[r²SCAN+rVV10] a free-standing (011) film of 8 cation layers cut from polar orthorhombic (Pca21) HfO2, polar axis c, bare, faces named by its polarization as cut (remark: not checked against measurements; the film left that phase as it relaxed, and what it became depends on the search): layer-averaged bond length for cation layer 7 (layer 1 at the positive polar face) = 2.128 Å, layer-averaged bond length for cation layer 8 (layer 1 at the positive polar face) = 2.104 Å
[r²SCAN+rVV10] isolated slab with 8 metal-atom layers built from bulk antipolar Pbca Hf0.5Zr0.5O2 in the (011) orientation, indexed on a 10.0 × 5.2 × 5.1 Å cell, Hf and Zr in alternate planes, bare (remark: not checked against measurements): average bond length in cation layer 7 from the surface with the higher vacuum level = 2.136 Å, average bond length in cation layer 8 from the surface with the higher vacuum level = 2.040 Å
[r²SCAN+rVV10] substrate-free ZrO2 film with a thickness of 8 cation layers, cut parallel to the (101) plane of the polar Pca21 crystal, polar axis c, at +3% biaxial strain, bare (remark: not checked against measurements; it may have no barrier to the lower form; only metastable): layer-averaged bond length for cation layer 7 (layer 1 at the positive polar face) = 2.101 Å, layer-averaged bond length for cation layer 8 (layer 1 at the positive polar face) = 2.048 Å
[r²SCAN+rVV10] 10-cation-layer free-standing (110) slab of NaCl-type MgO (Fm-3m), 2×2 cell, with 3 H2O taken up on each face per 50 Å² cell (remark: not checked against measurements; sensitive to the arrangement of H): average bond length in cation layer 7 from the surface with the higher vacuum level = 2.093 Å, average bond length in cation layer 8 from the surface with the higher vacuum level = 2.095 Å, average bond length in cation layer 9 from the surface with the higher vacuum level = 2.070 Å, average bond length in cation layer 10 from the surface with the higher vacuum level = 2.030 Å
[r²SCAN+rVV10] a free-standing (11-20) film of 14 cation layers cut from wurtzite (P63mc) ZnO, bare (remark: not checked against measurements): average bond length in cation layer 7 from the surface (averaged over both surfaces) = 1.968 Å